Simulation summary

Formula & Case & Method & Remark & Result \\
\hline
OCH$_{3}$-functionalized α-cristobalite SiO$_{2}$(101) (4.9 groups/nm²) & surface O atom (bonded to 2 Si; 2.3 Å below the surface's top heavy atom; one of 4 alike) & r2SCAN+rVV10 & - & shortest O–Si bond 1.61 Å; largest bonded O–Si distance 1.62 Å \\
Si$_{0.5}$Ge$_{0.5}$(100) slab with one Si-bound OH and one Ge-bound H per dimer, alternating between the two sides of the row & O atom (bonded to 2 Si of the surface; accepting an H bond from O) of reacted H2O2 (split into O (on Si), OH (on Si) and H2O (with OH from the slab, with no bond to the surface)), θ = 0.82 nm⁻² & r2SCAN+rVV10 & one random arrangement of the alloy; other products may be lower & shortest O–Si bond length to the surface 1.65 Å; largest O(adsorbate)–Si(surface) bond distance 1.67 Å; H···A hydrogen-bond length (accepted from O) 2.00 Å; height above the topmost non-hydrogen atom of the adsorbate-free surface -1.5 Å \\
bare β-Si3N4(0001) & O atom (bonded to 2 Si of the surface) of adsorbed atomic O, coverage 0.67 per nm² & r2SCAN+rVV10 & the surface is metastable, as it has a lower form; a bond of the surface opens & shortest O–Si bond length to the surface 1.65 Å; largest O(adsorbate)–Si(surface) bond distance 1.67 Å; height above the topmost non-hydrogen atom of the adsorbate-free surface -0.3 Å \\